First-principles data

## scandium impurity at the CSL Σ5 (210)[001] symmetric tilt boundary in fcc copper, Cu-site substitution, d = 1.7 Å from the GB plane, GB area per solute 0.86 nm²
r2SCAN results
remark: this method missed its lab check
segregation energy from a substitutional site in bulk Cu (negative if bound): -0.89 eV

## Zn segregant at the Ta-terminated Cu(111)/WC-type TaN(0001) coincidence interface, minimum-energy interstitial site, 1 solute atom/0.66 nm², supercell matching 4:3 surface cells, rotation θ = 30°, ε(TaN) = -0.6%, -0.6%
r2SCAN results
remark: not checked against measurements; an idealized interface, with no sites tried inside the TaN
segregation energy from a substitutional site in bulk Cu (negative if bound): 0.81 eV